DFT results

Calculations on hexagonal ScKTe₂ (P6₃/mmc) with DFT-LDA (remark: doubtful) yield a mean electronic relative permittivity of 9.098 and a long-wavelength refractive index (mean over directions) of 3.016. In the lab, unstrained Mn3Ge (D0_19, P63/mmc) shows a = 5.347 Å (composition Mn3.4Ge). Calculations on hexagonal Mn₃Ge (P6₃/mmc) (+1.6% equibiaxial strain in (0001)) with r2SCAN meta-GGA yield a lattice constant a of 5.540 Å, a lattice constant c of 4.371 Å, a density of 6.787 g/cm³, a mean distance to the nearest neighbour of 2.696 Å, a shortest distance from Mn to its first shell of neighbours of 2.696 Å and a longest distance from Mn to its first shell of neighbours of 2.805 Å. Calculations on Lu2InSn3O6 (C2/m) (-3% biaxial strain in the (010) plane, other dimensions held) with DFT (PBEsol) yield a lowest optical phonon at the zone centre (negative if imaginary) of 27.63 cm⁻¹. With r2SCAN meta-GGA, we obtain for tetragonal Cu₂Mo₃ (I4/mmm) a lowest optical phonon at the zone centre (negative if imaginary) of 124.3 cm⁻¹. Calculations on cubic HgMg₂Ge (Fm-3m) with PET-MAD-S 1.6 (machine-learned potential) yield a formation energy of -0.14 eV per atom. With PBEsol+U, we obtain for orthorhombic Ti₆N (Cmmm) a density of states within about 0.2 eV of the Fermi level of 0.652 states/eV per atom. With r2SCAN meta-GGA, we obtain for tetragonal Al₂GeTe (I-42d) (+2.25% shear deformation between [100] and [001]) a mean distance to the nearest neighbour of 2.518 Å, a shortest distance from Al to its first shell of neighbours of 2.443 Å and a longest distance from Al to its first shell of neighbours of 2.761 Å. Calculations on tetragonal Al₂In₂PAs₃ (P-4m2) (-1% equibiaxial strain in (110)) with HSE12 yield a volume of 24.5 Å³ per atom. Measurements on AlCu2Mn (Fm-3m) find a band gap of 0 eV (Heusler, metallic, no gap). Calculations on AlCu₂Mn Heusler alloy (Fm-3m) with HISS yield a calculated band gap of 0.00 eV. Calculations on V2Al3 (C2/m) with HISS yield a calculated band gap of 0.00 eV. Calculations on hexagonal Al₃Ag₂Y (P6/mmm) with r2SCAN meta-GGA yield a calculated band gap of 0.00 eV. With DFT (PBEsol), we obtain for D022 Ni₃Mo (I4/mmm) an elastic Debye temperature of 488.8 K. Calculations on monoclinic Zn₂Hg₂STe₂Se (Pm) with r2SCAN+SOC (remark: doubtful: so small a gap may close between the k-points) yield a calculated band gap of 0.02 eV. With HSE06 hybrid DFT, we obtain for monoclinic Cu₂BaSiSe₂Te₂ (C2) a density of 5.264 g/cm³, a mean distance to the nearest neighbour of 2.522 Å, a lattice constant a of 9.525 Å, a lattice constant b of 8.933 Å, a lattice constant c of 6.534 Å and a β of the conventional cell of 126.8 °. Calculations on monoclinic YLuO₃ (P2₁/m) with DFT (PBEsol) (remark: doubtful) yield a hole mass (harmonic mean over directions) of 1.442 m_e. Calculations on tetragonal W₅MnSi₂ (P-4m2) with HSE06 hybrid DFT yield a calculated band gap of 0.00 eV.